With DFT-PBEsol, we obtain for Al2Ir (space group #140) (on the lattice of Al2Cu) a magnetic moment per atom of 0.00 μB per atom.
Calculations on CoNi (space group #194) with DFT-r2SCAN yield a magnetic moment per atom of 1.24 μB per atom. Experimentally, Co0.5Ni0.5 (alloy, Fm-3m) has a saturation moment per atom of 1.14 μB.
With WC, we obtain for LuCoMnO4 (space group #160) (-4.5% biaxial strain in the (0001) plane, other dimensions held) a magnetic moment per atom of 0.95 μB per atom.
With DFT-PBEsol, we obtain for Co8GeN (space group #111) (remark: doubtful) a magnetic moment per atom of 0.80 μB per atom.
Calculations on FeCo3S8 (space group #148) (+2% biaxial strain in the (0001) plane) with DFT-PBE yield a magnetic moment per atom of 0.25 μB per atom.
With DFT-PBEsol, we obtain for BaMnWHfO6 (space group #216) (remark: doubtful) a magnetic moment per atom of 0.39 μB per atom.
With DFT-PBEsol, we obtain for Mn2Fe2Co (space group #8) (+3.6% biaxial strain in the (001) plane, other dimensions held) (remark: doubtful) a magnetic moment per atom of 0.33 μB per atom.
Calculations on VSnS4 (space group #65) with DFT-PBE yield a magnetic moment per atom of 0.18 μB per atom.
Calculations on FeMnPtNi (space group #47) (+3% biaxial strain in the (001) plane) with DFT-PBE yield a magnetic moment per atom of 0.00 μB per atom.
With DFT-PBE, we obtain for EuO (space group #225) (-1% uniaxial strain along [111]) a magnetic moment per atom of 3.47 μB per atom. In experiments on unstrained EuO (NaCl type, Fm-3m), the saturation moment per atom is 3.35 μB (0 K).
Calculations on CuZnCl4 (space group #115) (-2.25% biaxial strain in the (001) plane, other dimensions held) with PBE+D3 yield a magnetic moment per atom of 0.17 μB per atom.
Calculations on Sr2VAlO5 (space group #46) with PBE+U yield a magnetic moment per atom of 0.00 μB per atom.